Relaxed structures from a DFT study of TaCp adsorbed on Si-terminated TaSi2(10-12) precovered with 11.8 Si per nm²

They can include metastable forms and reference structures, such as a clean host or a free molecule. Learned potentials proposed many of the starting structures, and made any amorphous part.

A slab (C5H5Si78Ta28), relaxed in rev-vdW-DF2 with the first 45 atoms held:
116
Lattice="14.3049 0 0 -4.6427 10.6756 0 0 0 25" pbc="T T F"
Si 10.787 1.638 6
Si 6.519 2.264 6.038
Si -0.298 5.197 6
Si 9.74 5.822 6.038
Si 2.923 8.755 6
Si -1.344 9.381 6.038
Si 13.721 0.529 6.488
Si 2.636 4.087 6.488
Si 5.857 7.646 6.488
Ta 8.317 0.564 6.88
Si 4.068 1.101 6.86
Ta 11.538 4.123 6.88
Si 7.289 4.66 6.86
Ta 0.454 7.681 6.88
Si 10.509 8.218 6.86
Ta 0.257 3.004 7.31
Ta 3.478 6.563 7.31
Ta 6.698 10.121 7.31
Ta 1.67 0.107 7.74
Ta 4.891 3.665 7.74
Ta 8.112 7.224 7.74
Si 9.069 3.049 7.759
Si -2.015 6.607 7.759
Si 1.205 10.166 7.759
Si 12.182 1.921 8.132
Si 1.098 5.48 8.132
Si 4.319 9.038 8.132
Si 6.761 2.045 8.581
Si 2.493 2.671 8.62
Si 9.981 5.604 8.581
Si 5.714 6.229 8.62
Si -1.103 9.162 8.581
Si 8.935 9.788 8.62
Si 9.695 0.936 9.069
Si -1.389 4.494 9.069
Si 1.831 8.053 9.069
Si 0.042 1.508 9.442
Si 3.263 5.067 9.442
Si 6.483 8.625 9.442
Ta 4.291 0.971 9.461
Ta 7.512 4.53 9.461
Ta 10.733 8.088 9.461
Ta 10.536 3.411 9.891
Ta -0.548 6.97 9.891
Ta 2.672 10.528 9.891
Si 5.051 3.464 10.301
Si 8.253 7.005 10.297
Ta 4.079 7.645 10.342
Si -2.833 10.559 10.283
Ta 11.944 0.514 10.381
Ta 0.859 4.085 10.357
Si 8.188 2.294 10.709
Si 11.376 5.865 10.677
Si 0.306 9.409 10.699
Si 2.763 2.484 11.136
Si 5.975 6.022 11.148
Si 9.188 9.591 11.142
Si 12.786 3.103 11.195
Si 4.894 10.158 11.174
Si 1.699 6.646 11.28
Si 5.681 1.345 11.635
Si 8.895 4.889 11.647
Si -2.148 8.417 11.633
Ta 3.566 4.957 12.036
Ta 0.314 1.399 12.06
Si 10.352 1.938 12.109
Si -0.739 5.475 12.097
Ta 6.75 8.493 12.076
Si 2.45 9.016 12.103
Ta 3.243 0.238 12.346
Ta 6.524 3.798 12.405
Ta 9.716 7.381 12.392
Ta 7.842 0.881 12.915
Ta 11.101 4.497 12.876
Si 1.261 3.862 12.97
Si 4.26 7.389 12.959
Ta 0.036 8.028 12.961
Si 12.146 0.296 13.09
Si 4.199 2.64 13.23
Si -3.611 9.737 13.184
Si 7.428 6.159 13.346
Si 12.857 2.634 13.644
Si 5.266 10.228 13.642
Si 0.853 10.441 13.605
Si 8.939 3.194 13.663
Si -2.421 6.887 13.705
Si 1.928 1.712 14.189
Si 8.207 8.732 14.224
Si 5.168 5.148 14.251
Si 0.186 5.683 14.403
Si 2.334 7.974 14.44
Si 2.56 5.6 14.649
Si 5.98 7.611 14.742
Si 14.055 0.444 14.783
Si 6.896 2.95 14.831
Si 9.474 6.203 14.774
Si -1.47 9.825 14.761
Si -1.728 4.325 15.214
Si 6.72 0.713 15.437
Si 3.742 9.731 15.431
Si -1.085 7.613 15.536
Ta 10.384 8.517 15.542
Si 3.71 2.586 15.562
Si 10.145 4.098 15.579
Si 4.513 0.449 16.369
Si 4.01 4.812 16.379
H 7.969 9.473 17.282
C 8.965 9.063 17.428
H 8.583 6.857 17.52
C 9.29 7.683 17.549
H 0.594 0.222 17.57
C -4.135 9.814 17.572
C 10.694 7.577 17.759
C -3.069 8.895 17.778
H 11.254 6.653 17.88
H -2.026 9.161 17.937

A slab (C5H5Si78Ta28), relaxed in rev-vdW-DF2 with the first 45 atoms held:
116
Lattice="14.3049 0 0 -4.6427 10.6756 0 0 0 25" pbc="T T F"
Si 10.787 1.638 6
Si 6.519 2.264 6.038
Si -0.298 5.197 6
Si 9.74 5.822 6.038
Si 2.923 8.755 6
Si -1.344 9.381 6.038
Si 13.721 0.529 6.488
Si 2.636 4.087 6.488
Si 5.857 7.646 6.488
Ta 8.317 0.564 6.88
Si 4.068 1.101 6.86
Ta 11.538 4.123 6.88
Si 7.289 4.66 6.86
Ta 0.454 7.681 6.88
Si 10.509 8.218 6.86
Ta 0.257 3.004 7.31
Ta 3.478 6.563 7.31
Ta 6.698 10.121 7.31
Ta 1.67 0.107 7.74
Ta 4.891 3.665 7.74
Ta 8.112 7.224 7.74
Si 9.069 3.049 7.759
Si -2.015 6.607 7.759
Si 1.205 10.166 7.759
Si 12.182 1.921 8.132
Si 1.098 5.48 8.132
Si 4.319 9.038 8.132
Si 6.761 2.045 8.581
Si 2.493 2.671 8.62
Si 9.981 5.604 8.581
Si 5.714 6.229 8.62
Si -1.103 9.162 8.581
Si 8.935 9.788 8.62
Si 9.695 0.936 9.069
Si -1.389 4.494 9.069
Si 1.831 8.053 9.069
Si 0.042 1.508 9.442
Si 3.263 5.067 9.442
Si 6.483 8.625 9.442
Ta 4.291 0.971 9.461
Ta 7.512 4.53 9.461
Ta 10.733 8.088 9.461
Ta 10.536 3.411 9.891
Ta -0.548 6.97 9.891
Ta 2.672 10.528 9.891
Si 5.051 3.464 10.301
Si 8.253 7.005 10.297
Ta 4.079 7.645 10.342
Si -2.833 10.559 10.283
Ta 11.944 0.514 10.381
Ta 0.859 4.085 10.357
Si 8.188 2.294 10.709
Si 11.376 5.865 10.677
Si 0.306 9.409 10.699
Si 2.763 2.483 11.137
Si 5.974 6.021 11.148
Si 9.188 9.591 11.142
Si 12.786 3.103 11.194
Si 4.894 10.158 11.174
Si 1.698 6.646 11.28
Si 5.68 1.345 11.635
Si 8.895 4.889 11.647
Si -2.148 8.417 11.633
Ta 3.566 4.957 12.036
Ta 0.314 1.398 12.06
Si 10.352 1.937 12.108
Si -0.739 5.475 12.098
Ta 6.75 8.493 12.076
Si 2.45 9.017 12.103
Ta 3.243 0.238 12.347
Ta 6.524 3.797 12.405
Ta 9.716 7.38 12.392
Ta 7.842 0.88 12.914
Ta 11.102 4.496 12.876
Si 1.261 3.861 12.971
Si 4.26 7.388 12.959
Ta 0.036 8.029 12.96
Si 12.146 0.296 13.09
Si 4.199 2.64 13.23
Si -3.611 9.735 13.184
Si 7.427 6.158 13.346
Si 12.858 2.634 13.643
Si 5.266 10.228 13.642
Si 0.853 10.441 13.605
Si 8.939 3.193 13.662
Si -2.421 6.888 13.706
Si 1.926 1.71 14.191
Si 8.206 8.73 14.225
Si 5.168 5.148 14.25
Si 0.186 5.686 14.405
Si 2.333 7.973 14.439
Si 2.56 5.599 14.649
Si 5.979 7.61 14.742
Si 14.054 0.439 14.783
Si 6.898 2.95 14.832
Si 9.474 6.2 14.772
Si -1.471 9.828 14.763
Si -1.728 4.324 15.213
Si 6.723 0.713 15.436
Si 3.743 9.729 15.43
Si -1.082 7.617 15.536
Ta 10.382 8.514 15.544
Si 3.709 2.587 15.561
Si 10.147 4.096 15.578
Si 4.517 0.451 16.366
Si 4.012 4.811 16.378
H 7.892 9.258 17.287
C 8.924 8.944 17.428
H 0.375 0.215 17.562
H 8.75 6.712 17.553
C 9.376 7.6 17.562
C -4.251 9.804 17.565
C 10.784 7.628 17.767
C -3.102 8.991 17.77
H -2.879 6.762 17.899
H -2.086 9.353 17.923
